ordered Sn₀.₅Ge₀.₅O₂ (Pmmm) (under uniaxial strain of +1.5% in the [100] direction) was studied in PBEsol, where its volume equals 10.9 Å³ per atom.